Simulation summary

With DFT (PBEsol), we obtain for Sr3Ti2SnO9 [P4/mmm] (-1.6% uniaxial strain along [001]) a mean transverse strain ε<sub>trans</sub> of 0.379 %.
Calculations on GaAlSeS [P3m1] (+2.4% biaxial strain in the (0001) plane) with MACE-MPA-0+D3(BJ) (machine-learned potential) yield a V/N of 23.8 Å³ per atom.
With DFT (PBEsol), we obtain for Pb<sub>11</sub>Bi [Pmm2] (-1.6% uniaxial strain along [001]) a ρ of 11.64 g/cm³.
With r2SCAN+rVV10, we obtain for ZrHf<sub>5</sub>N<sub>6</sub> [C2/m] a near-Fermi-level density of states (DOS, window half-width ≈ 0.4 eV) of 0.276 states/eV per atom.
Calculations on Ga<sub>2</sub>B<sub>3</sub>N<sub>4</sub>As [R3m] with r2SCAN+rVV10 yield a near-Fermi-level density of states (DOS, window half-width ≈ 0.2 eV) of 0.127 states/eV per atom.
In the lab, unstrained Li2SrGeS4 (tetragonal, I-42m) shows a = 6.542, c = 7.751 Å and a density of 3.027 g/cm³ (calculated from X-ray cell). Calculations on Li<sub>2</sub>SrGeS<sub>4</sub> [I-42m] (+0.8% biaxial strain in the (001) plane) with DFT-LDA yield an a of 6.505 Å, a lattice constant c of 7.510 Å, a ρ of 3.160 g/cm³, a mean nearest-neighbor separation of 2.371 Å, a minimum first-shell distance around Sr of 3.051 Å and a longest Sr bond length in the first coordination shell of 3.090 Å.
With DFT (PBEsol), we obtain for SrAl<sub>2</sub>TiO<sub>6</sub> [P4/mmm] a hole effective mass (harmonic mean over directions) of 0.618 m₀, a G<sub>Hill</sub> of 128.4 GPa, a Young's modulus E in the Hill approximation of 316.8 GPa, an elastic constant C<sub>11</sub> of 364.4 GPa and an elastic constant C<sub>12</sub> of 142.2 GPa.
With GFN1-xTB (tight binding), we obtain for an atomically thin sheet of PtSe<sub>2</sub> (platinum diselenide) (remark: without LO-TO splitting) a highest phonon wavenumber at q = 0 (without LO–TO splitting) of 218 cm^-1.